Simulation summary

We ran rev-vdW-DF2 on Li2MgZnN2 (space group R3m, #160) and found that its me* is 0.19 m0.
When YBO3 (space group R-3c, #167) is calculated with PBEsol, the me* is 1.09 m0.
We ran HSE06+D3 on AlGaTe2 (space group Cm) (+3% biaxial strain in the (001) plane, other dimensions held) and found that its me* is 0.14 m0.
We ran TASK on rocksaline MgMoN2 (+1% strain along the [11-20] axis, no transverse cell relaxation) and found that its me* is 0.56 m0.
When C28H30O2S2 (space group P-1, #2) is calculated with r²SCAN+D4 (remark: doubtful: the cell isn't fully relaxed), the me* is 1.87 m0.
When MgZn3Se2Te2 (space group Cmm2, #35) is calculated with PBEsol+U, the me* is 0.12 m0.
We ran LDA on SnGeS2Se2 (space group Cm, #8) (remark: doubtful) and found that its me* is 0.35 m0.
When TlGeBiI6 (space group P312) is calculated with r²SCAN, the me* is 0.43 m0.
When AgCd2AlS4 (space group Ama2, #40) is calculated with mTASK, the me* is 0.27 m0.
When BeCd2Se2Te (space group P3m1, #156) is calculated with HSE06, the me* is 0.14 m0.
We ran GLLB-SC on CaBiSe2Br (space group C2/m, #12) (+1.5% equibiaxial strain in (001)) and found that its me* is 0.35 m0.
We ran LDA on C6F8O4 (space group P-1) (at 3 GPa) (remark: doubtful) and found that its me* is 4.83 m0.
We ran LDA on C38H40Cl6N6O2S2 (space group P-1, #2) (under 1 GPa) (remark: doubtful: the cell isn't fully relaxed) and found that its me* is 0.78 m0.
We ran LDA on C10H8Br2F2N2Pd (space group P-1) (at 1 GPa) and found that its me* is 1.71 m0.
We ran r²SCAN+D4 on Al4CO4 (space group Cmc2_1, #36) and found that its me* is 0.40 m0.
We ran MVS on Ga6PAs5 (space group C2, #5) (uniaxial strain ∥ [100]: +1%) and found that its me* is 0.40 m0.
When Mg2CdZnO4 (space group P3m1, #156) is calculated with vdW-DF-cx (remark: doubtful: the differences between the cells may be largely numerical noise or rounding), the me* is 0.23 m0.
When Cs2Sr2AsSb (space group P4mm, #99) is calculated with SCAN+rVV10, the me* is 0.25 m0.
We ran r²SCAN on SrCaTiO4 (space group Cmcm) (on the lattice of SrCaGeO4) (remark: doubtful) and found that its me* is 0.60 m0.
When β-AgAlO2 is calculated with HSE06, the me* is 0.38 m0.
When Mg4CdZnS6 (space group P2/m, #10) (under 8 GPa) is calculated with optB88-vdW, the me* is 0.31 m0.
When MgGeAl2In2O8 (space group Cm, #8) is calculated with PBEsol, the me* is 1.52 m0.
When HfAl2F8 (space group C2/m, #12) (-2% equibiaxial strain in (010)) is calculated with HSE06 (remark: doubtful), the me* is 3.73 m0.
We ran LDA on La4SnPbO10 (space group P2/m, #10) (uniaxial strain ∥ [010]: +1.5%) and found that its me* is 0.35 m0.
We ran GLLB-SC on Ta2SnO6 (space group C2/c) (remark: doubtful) and found that its me* is 1.74 m0.
We ran LDA on BaPb2Te2Se (space group Immm, #71) and found that its me* is 0.18 m0.
We ran PBEsol on CdZnSnSe4 (space group I-4, #82) and found that its me* is 0.10 m0.
We ran rVV10 on C4H11NO2 (space group P2_1/c, #14) (under 4.5 GPa) (remark: doubtful: two programs disagree under rVV10) and found that its me* is 1.20 m0.
When C4H6N4O3Se2 (space group P-1, #2) (-2.4% equibiaxial strain in (100)) is calculated with HISS, the me* is 3.32 m0.
When InGaAl3P5 (space group R3m, #160) (+2.4% equibiaxial strain in (0001)) is calculated with r²SCAN, the me* is 0.18 m0.
When anti-La2O3-type Mg3N2 is calculated with mBJ, the me* is 0.26 m0.
When C6H22Br4N2Sn (space group P-1, #2) (under 4 GPa) is calculated with LDA, the me* is 1.05 m0.